Calculated properties

compound	space group	system	method	remark	result
Ta-W-Al compound Ta₆W₅Al	Immm	(001) surface plane, d_slab = 13.6 Å	PET-OMat-S (machine-learned potential)	-	surface energy 2.93 J/m^2
Ba2CuSi2O7	P-421m	-	r2SCAN-L	-	calculated band gap E_g 0.85 eV
Ti-Nb-Ru compound Ti₃NbRu₄	P4/mmm	-	PET-MAD-S 1.6 (machine-learned potential)	-	heat of formation -0.71 eV atom⁻¹
HMnCl₃	P1̄	neutral point defect V_Cl (site 1 of 3), 30-atom supercell, elemental reference states	r2SCAN+rVV10	not the ground state	formation energy E_f 2.68 eV
NbCo₂B₂ (niobium cobalt boride)	Cmc2₁	-	PBEsol	-	heat of formation -0.59 eV atom⁻¹
2H-NbSe2	P63/mmc	As substituting for Se, 1 in 16	rMGGAC	doubtful: the cells may differ in a second way, such as a distortion that only some of them made, so their differences needn't come from the stated change	DOS within ~0.4 eV of E_F 0.648 states/eV per atom
Cu₂CdGeSe₃S	Cm	-	r2SCAN	-	E_onset (α = 10 μm⁻¹) 1.451 eV; spectral reflectance at 589 nm 26.41 %; index of refraction at 589 nm 2.770; extinction coefficient k at 589 nm 0.919; index of refraction at 193 nm 2.144; extinction coefficient k at 193 nm 1.755
LaTlI (lanthanum thallium iodide)	-	point defect Ra_La in a sheet, substitution level 1/8	r2SCAN	-	a 4.795 angstrom; distance between the outermost atomic planes 8.371 angstrom; areal strain based on area per atom 2.406 %
La-Y-Ag-Zn compound LaYAgZn	F4̄3m	point defect Ni_Ag, substitution level 1/8	r2SCAN+rVV10	doubtful: it includes the strain energy of another functional's geometry	energy of substitution 0.11 eV
lanthanum diiodide	Cm	-	r2SCAN+D3(BJ)	-	DOS within ~0.4 eV of E_F 0.839 states/eV per atom
ditantalum silicide	I4/mcm	point defect Be_Si, substitution level 1/8	HSE03	-	DOS within ~0.4 eV of E_F 0.455 states/eV per atom
YbNi₂Ge₂ (ytterbium nickel germanide)	I4/mmm	neutral point defect Bᵢ, calculated in a cell of 25 atoms	r2SCAN	doubtful: the average over energy may be far from the value at the Fermi level itself, and can even change the other way	DOS within ~0.4 eV of E_F 2.321 states/eV per atom
Ca-Mg-Ir compound Ca₂Mg₃Ir	P6₃/mmc	point defect Zr_Ca, substitution level 1/12	SG4	-	energy of substitution 0.15 eV
Nb-Pt compound NbPt₃	I4/mmm	-	r2SCAN	-	DOS within ~0.4 eV of E_F 0.510 states/eV per atom
MgWRh2	P4/mmm	(110) surface, 4.0 Å film	HSE06	-	calculated band gap E_g 0.00 eV
YScInN₃ (yttrium scandium indium nitride)	P2/m	point defect C_N (next to 3 In, 1 Sc and 2 Y), substitution level 1/12	PBEsol	-	energy of substitution 3.54 eV